* AcHBr2 (space group P63/mmc): r2SCAN+rVV10 effective mass of electrons 0.83 mₑ
* Ba₄Ti₃O₁₀ (space group Fmm2): r2SCAN effective mass of electrons 1.40 mₑ
* BaAgFeF₇ (space group Cc): r2SCAN+U effective mass of electrons 43.00 mₑ
* CsTaSiS₅ (space group P1̄): r2SCAN+rVV10 effective mass of electrons 0.53 mₑ
* PrPS₄ (space group I4₁/acd): r2SCAN effective mass of electrons 2.20 mₑ
* Ba₅Cd₂Sb₄O₂ (space group C2/m): r2SCAN+rVV10 effective mass of electrons 0.34 mₑ
* Na3Pr2HoSe6 (space group C2/m): r2SCAN+rVV10 effective mass of electrons 0.50 mₑ
* AgMgCo2F8 (space group Amm2): r2SCAN+U effective mass of electrons 14.00 mₑ
* β-Ba₃Ge₄: r2SCAN effective mass of electrons 0.59 mₑ
* AcMg₂VN₄ (space group Pmn2₁): r2SCAN effective mass of electrons 3.00 mₑ
* HoMo2SbO9 (space group C2/c): r2SCAN effective mass of electrons 2.70 mₑ
* SrPbO2 (space group P21/m): r2SCAN+rVV10 effective mass of electrons 0.96 mₑ